Calculated properties

compound  symmetry  theory  magnetisation [T]
Cu3Mn5Cl16  Cm, #8  r2SCAN+U  0.087